Calculated properties

Within HSE, CaCO3 (Pnma, #62) is found to have a calculated energy gap of 6.5 eV. Within r²SCAN, the zirconium niobium tin germanide Zr3Nb2Sn2Ge (Ima2, #46) is found to have a volume per atom of 20 A^3/atom. Within r²SCAN, NbOF (P-1, #2) is found to have a formation energy from the elements of -2.8 eV atom⁻¹. Within r²SCAN, MnCN2 (R-3m, #166) is found to have a shear modulus μ of 32 GPa and a Young's modulus of 88 GPa. Within HSE, the cadmium iridium oxide Cd3IrO6 (P2/c, #13) is found to have a calculated minimum direct energy gap of 1.65 eV. Within r²SCAN, HfBa2OS3 (I4/mmm, #139) is found to have a formation energy from the elements of -2.6 eV atom⁻¹. the iron hafnium selenide Fe2HfSe4 (R-3m, #166) was studied in r2SCAN+rVV10, where its formation energy from the elements equals -0.9 eV atom⁻¹. CuIn2GeO6 (Amm2) was studied in r²SCAN, where its crystal density equals 6.66 g/cm^3, its decomposition energy (negative if stable) equals 36 meV/atom, its E_coh equals 4.56 eV atom⁻¹ and its DOS at E_F equals 0.05 per eV per atom. Within r²SCAN, AlBe4O4N (P1, #1) is found to have a crystal density of 3.07 g/cm^3, a decomposition energy (negative if stable) of 127 meV/atom and an E_coh of 6.08 eV atom⁻¹. the Li-Nb-Mn-Al compound LiNbMnAl (F-43m, #216) was studied in r²SCAN, where its shear modulus μ equals 58 GPa and its Young's modulus equals 144 GPa. Within r²SCAN, ordered Co2Ge0.5Si0.5 (P3m1, #156) is found to have a shear modulus μ of 76 GPa and a Young's modulus of 202 GPa. Within r²SCAN, Cu5ScO4 (Pbcn) is found to have a volume per atom of 12 A^3/atom. Within r²SCAN, the titanium silicide Ti4Si (Ibam, #72) is found to have a volume per atom of 16 A^3/atom. the calcium iron oxide Ca3FeO4 (Pmmm, #47) was studied in r²SCAN, where its formation energy from the elements equals -2.7 eV atom⁻¹. InSiS (R-3m, #166) was studied in r2SCAN+rVV10, where its calculated energy gap equals 1.2 eV. monazite-type CaSeO4 (P2_1/c, #14) was studied in DD-r2SCANH with spin-orbit coupling, where its calculated energy gap equals 7.9 eV. TiCu3P2 (Pmc21) was studied in r2SCAN+rVV10, where its magnetic moment equals 0.0 Bohr magnetons per atom. the molybdenum nitride MoN2 (Fd-3m, #227) was studied in r²SCAN, where its calculated minimum direct energy gap equals 0.36 eV. Within r²SCAN, the palladium telluride Pd5Te2 (C2/m, #12) is found to have a volume per atom of 18 A^3/atom. MoTcP2 (Pmm2) was studied in r²SCAN, where its bulk modulus B equals 234 GPa. Within r²SCAN, Bi2Te2O7 (C2/m, #12) is found to have a bulk modulus B of 34 GPa. CuSeS (Pmn2_1, #31) was studied in r2SCAN+rVV10, where its formation energy from the elements equals -0.2 eV atom⁻¹. Mg2ScN2H (R3m) was studied in r²SCAN, where its volume per atom equals 12 A^3/atom. the Sc-Cr-Co compound Sc8CrCo15 (R-3m, #166) was studied in r²SCAN, where its formation energy from the elements equals -0.2 eV atom⁻¹. Within r2SCAN+rVV10, ZrSiTe4 (Cmc2_1, #36) is found to have a shear modulus μ of 21 GPa and a Young's modulus of 51 GPa. the indium osmium oxide InOsO4 (I4_1md, #109) was studied in HSE, where its volume per atom equals 12 A^3/atom. Within r²SCAN, Ba2Sr2MnFeTaWO12 (P-4) is found to have a formation energy from the elements of -2.8 eV atom⁻¹. the rhenium boride Re5B7 (P6_3/mmc, #194) was studied in r²SCAN, where its crystal density equals 14.25 g/cm^3, its decomposition energy (negative if stable) equals 196 meV/atom, its E_coh equals 6.97 eV atom⁻¹ and its DOS at E_F equals 0.44 per eV per atom. Within r2SCAN+rVV10, the (11-1) surface of NaCd4BiAs4 (P2/m) is found to have a surface energy γ of 0.5 J/m^2. Within r2SCAN+rVV10, MgSiO5C (Pc, #7) is found to have a crystal density of 2.93 g/cm^3, a decomposition energy (negative if stable) of 85 meV/atom and an E_coh of 6.05 eV atom⁻¹. the lanthanum chromium carbide LaCrC2 (P6_3/mmc, #194) was studied in r²SCAN, where its magnetic moment equals 0.0 Bohr magnetons per atom. Within r2SCAN+rVV10, the (0 0 1) facet of zinc gallium selenide ZnGa2Se4 (P2_1/m, #11) is found to have a valence band maximum below the vacuum level of 6.3 eV.